1. amorphous indium gallium zinc oxide with an atomic ratio of In:Ga:Zn = 1:3:6, In atom (neighbours O at 2.09, 2.11, 2.13, 2.16 and 2.27 Å; nearest metal Ga at 2.94 Å; 3.9 Å from the defect) at an O vacancy (charge +1; the missing O was bonded to 2 Ga and 1 Zn; nearest metals Ga at 1.5 Å, Ga at 1.6 Å, Zn at 3.0 Å, Zn at 3.1 Å and Zn at 3.5 Å): LAK on r2SCAN geometries (remark: not checked against measurements; a learned potential made the glass; the isotropic part lacks core polarization; this form is never the stable one in HSE06) isotropic ¹¹⁵In HFCC 115 MHz, ¹¹⁵In hyperfine interaction along the principal axis of weakest coupling 112 MHz, ¹¹⁵In hyperfine coupling tensor principal component (intermediate in magnitude) 113 MHz, largest-magnitude eigenvalue of the In-115 hyperfine matrix 121 MHz